crystal & system & method & remark & result \\
\hline
amorphous InGaZnO4 & Ga atom (bonded to 4 O at 1.80 to 1.92 Å), defect-free, quenched sample 3 & DFT (r2SCAN) & such values missed their lab check; a learned potential made the glass & nuclear quadrupole coupling constant C_Q of ⁷¹Ga -30.3 MHz; η$_Q$ 0.55 \\
amorphous In-Ga-Zn-O (In:Ga:Zn = 1:2:1) & Ga atom (bonded to 5 O; 3.45 Å from the defect) at an O vacancy (charge 0; the missing O was bonded to 1 In and 2 Ga; nearest metals Ga at 1.4 Å, In at 1.7 Å, Ga at 2.9 Å, Zn at 3.3 Å and Ga at 3.4 Å) & DFT (r2SCAN) & such values missed their lab check; a learned potential made the glass & nuclear quadrupole coupling constant C_Q of ⁷¹Ga 9.0 MHz; η$_Q$ 0.77 \\
amorphous In-Ga-Zn-O (In:Ga:Zn = 1:1:2) & Ga atom (neighbours O at 1.82, 1.83, 1.84 and 1.85 Å; nearest metal Ga at 2.99 Å; 3.81 Å from the defect) at interstitial H (charge +1; as a hydroxyl; nearest metals Zn at 2.3 Å, Zn at 2.6 Å, Zn at 2.6 Å, In at 2.7 Å and In at 2.8 Å) & DFT (r2SCAN) & such values missed their lab check; a learned potential made the glass & nuclear quadrupole coupling constant C_Q of ⁷¹Ga 6.9 MHz; η$_Q$ 0.71 \\
amorphous In-Ga-Zn-O (In:Ga:Zn = 2:1:1) & Ga atom (neighbours O at 1.82, 1.85 and 1.92 Å; H at 1.61 Å; nearest metal Zn at 2.79 Å; 1.61 Å from the defect) at an O vacancy holding one H (charge +1; as H on metal; the missing O was bonded to 1 Ga and 2 Zn; nearest metals Ga at 1.9 Å, Zn at 2.0 Å, Zn at 2.8 Å, Zn at 3.0 Å and Zn at 3.3 Å) & LAK on r²SCAN geometries & such values missed their lab check; a learned potential made the glass & nuclear quadrupole coupling constant C_Q of ⁷¹Ga 18.6 MHz; η$_Q$ 0.17 \\
amorphous In-Ga-Zn oxide (In:Ga:Zn = 2:2:1) & Ga atom (bonded to 5 O; 3.98 Å from the defect) at interstitial H (charge +1; as a hydroxyl; nearest metals Zn at 2.5 Å, Zn at 2.6 Å, Ga at 2.7 Å, In at 2.7 Å and In at 2.9 Å) & HSE06 on r²SCAN geometries & such values missed their lab check; a learned potential made the glass & nuclear quadrupole coupling constant C_Q of ⁷¹Ga -17.5 MHz \\
amorphous In-Ga-Zn-O (In:Ga:Zn = 2:3:1) & Ga atom (neighbours O at 1.81, 1.87 and 1.87 Å; H at 1.60 Å; nearest metal Zn at 3.04 Å; 1.6 Å from the defect) at an O vacancy holding two H (charge +2; as one H on metal and a hydroxyl; the missing O was bonded to 2 In, 1 Ga and 1 Zn; nearest metals Ga at 1.8 Å, In at 2.2 Å, Zn at 2.5 Å, In at 2.5 Å and In at 3.6 Å) & LAK on r²SCAN geometries & such values missed their lab check; a learned potential made the glass & nuclear quadrupole coupling constant C_Q of ⁷¹Ga 14.2 MHz; η$_Q$ 0.81 \\
amorphous In-Ga-Zn-O (In:Ga:Zn = 1:3:2) & Ga atom (neighbours O at 1.81, 1.83 and 1.84 Å; H at 1.68 Å; nearest metal Ga at 2.86 Å; 1.68 Å from the defect) at an O vacancy holding two H (charge +2; as one H on metal and a hydroxyl; the missing O was bonded to 2 Ga and 1 Zn; nearest metals Ga at 1.9 Å, Ga at 2.0 Å, Zn at 2.9 Å, Ga at 3.3 Å and Ga at 3.3 Å) & DFT (r2SCAN) & such values missed their lab check; a learned potential made the glass & nuclear quadrupole coupling constant C_Q of ⁷¹Ga 13.8 MHz; η$_Q$ 0.80 \\
amorphous ternary oxide containing indium and gallium in a mole ratio of 3 to 1 & Ga atom (neighbours O at 1.86, 1.91 and 1.97 Å; H at 1.54 Å; nearest metal In at 3.15 Å; 1.54 Å from the defect) at interstitial H (charge -1; as H on metal; nearest metals Ga at 1.5 Å, Ga at 3.0 Å, In at 3.0 Å, Ga at 3.1 Å and Ga at 3.2 Å) & LAK on r²SCAN geometries & such values missed their lab check; a learned potential made the glass; usually not the lowest form at this charge & nuclear quadrupole coupling constant C_Q of ⁷¹Ga 30.0 MHz; η$_Q$ 0.83 \\
Ga$_2$O$_3$ in the amorphous phase & Ga atom (bonded to 4 O; 3.51 Å from the defect) at interstitial H (charge -1; as a hydroxyl; nearest metals Ga at 2.4 Å, Ga at 2.4 Å, Ga at 2.8 Å, Ga at 3.2 Å and Ga at 3.4 Å) & DFT (r2SCAN) & such values missed their lab check; a learned potential made the glass; metals trap two of the electrons, and in HSE06 such forms are almost never as stable as charge +1; includes a lasting rearrangement of the glass; the sign means little, as η is near 1 & nuclear quadrupole coupling constant C_Q of ⁷¹Ga -13.0 MHz; η$_Q$ 0.97 \\
amorphous In-Ga oxide (In:Ga = 1:5) & Ga atom (bonded to 4 O; to 5 O without the defect; 2.53 Å from the defect) at an O vacancy (charge 0; the missing O was bonded to 2 In and 2 Ga; nearest metals In at 2.0 Å, In at 2.0 Å, Ga at 2.1 Å, Ga at 2.5 Å and Ga at 3.1 Å) & LAK on r²SCAN geometries & such values missed their lab check; a learned potential made the glass & nuclear quadrupole coupling constant C_Q of ⁷¹Ga 25.0 MHz \\
amorphous ternary oxide containing indium and gallium in a mole ratio of 2 to 1 & Ga atom (bonded to 6 O at 1.90 to 2.14 Å), defect-free quenched configuration #2 & DFT (r2SCAN) & such values missed their lab check; a learned potential made the glass & nuclear quadrupole coupling constant C_Q of ⁷¹Ga 23.2 MHz; η$_Q$ 0.74 \\
amorphous In-Ga-Zn oxide (In:Ga:Zn = 4:1:1) & Ga atom (bonded to 5 O at 1.86 to 2.20 Å), defect-free, quenched sample 1 & DFT (r2SCAN) & such values missed their lab check; a learned potential made the glass & nuclear quadrupole coupling constant C_Q of ⁷¹Ga 23.0 MHz; η$_Q$ 0.56 \\
amorphous In-Ga-Zn-O (In:Ga:Zn = 3:1:2) & Ga atom (bonded to 4 O at 1.82 to 1.87 Å) (the higher in coupling of 2 such), defect-free quenched configuration #5 & DFT (r2SCAN) & such values missed their lab check; a learned potential made the glass & nuclear quadrupole coupling constant C_Q of ⁷¹Ga 12.1 MHz; η$_Q$ 0.87 \\
amorphous ternary oxide containing indium and gallium in a mole ratio of 1 to 1 & Ga atom (bonded to 4 O; 1.69 Å from the defect) at an O vacancy (charge +2; the missing O was bonded to 1 In and 2 Ga; nearest metals Ga at 1.7 Å, Ga at 1.8 Å, In at 2.1 Å, Ga at 3.0 Å and Ga at 3.2 Å) & HSE06 on r²SCAN geometries & such values missed their lab check; a learned potential made the glass & nuclear quadrupole coupling constant C_Q of ⁷¹Ga 15.8 MHz \\
amorphous In-Ga-Zn-O (In:Ga:Zn = 4:2:3) & Ga atom (bonded to 5 O; 3.50 Å from the defect) at an O vacancy holding one H (charge +1; as H on metal; the missing O was bonded to 3 In; nearest metals In at 2.0 Å, In at 2.2 Å, In at 2.2 Å, Ga at 3.0 Å and Zn at 3.1 Å) & DFT (r2SCAN) & such values missed their lab check; a learned potential made the glass & nuclear quadrupole coupling constant C_Q of ⁷¹Ga 12.7 MHz; η$_Q$ 0.42 \\
amorphous In-Ga-Zn-O (In:Ga:Zn = 2:1:2) & Ga atom (with a share of the trapped electrons; neighbours O at 1.91, 1.99 and 2.05 Å; nearest metal In at 3.09 Å; 1.56 Å from the defect) at an O vacancy holding one H (charge -1; as H on metal; the missing O was bonded to 3 In and 1 Ga; nearest metals Ga at 1.6 Å, In at 2.2 Å, In at 2.4 Å, In at 2.5 Å and Ga at 3.4 Å) & DFT (r2SCAN) & such values missed their lab check; a learned potential made the glass; the structure isn't a minimum in HSE06; it may ionize in a larger cell; metals trap two of the electrons, and in HSE06 such forms are almost never as stable as charge +1 & nuclear quadrupole coupling constant C_Q of ⁷¹Ga -24.5 MHz; η$_Q$ 0.41 \\
amorphous In-Ga-Zn-O (In:Ga:Zn = 1:3:6) & Ga atom (bonded to 4 O at 1.80 to 1.92 Å), defect-free quenched configuration #3 & DFT (r2SCAN) & such values missed their lab check; a learned potential made the glass & nuclear quadrupole coupling constant C_Q of ⁷¹Ga -18.9 MHz; η$_Q$ 0.49 \\
amorphous In-Ga-Zn oxide (In:Ga:Zn = 5:1:3) & Ga atom (bonded to 5 O at 1.88 to 2.01 Å), defect-free, quenched sample 3 & r²SCAN with semicore states & such values missed their lab check; a learned potential made the glass & nuclear quadrupole coupling constant C_Q of ⁷¹Ga -16.7 MHz \\
amorphous In-Ga-Zn-O (In:Ga:Zn = 1:1:4) & Ga atom (bonded to 4 O; 3.06 Å from the defect) at an O vacancy holding one H (charge -1; as H on metal; the missing O was bonded to 1 In and 2 Zn; nearest metals Zn at 1.9 Å, Zn at 1.9 Å, In at 2.5 Å, Zn at 3.0 Å and Ga at 3.1 Å) & DFT (r2SCAN) & such values missed their lab check; a learned potential made the glass; metals trap two of the electrons, and in HSE06 such forms are almost never as stable as charge +1; includes a lasting rearrangement of the glass & nuclear quadrupole coupling constant C_Q of ⁷¹Ga 21.9 MHz; η$_Q$ 0.37 \\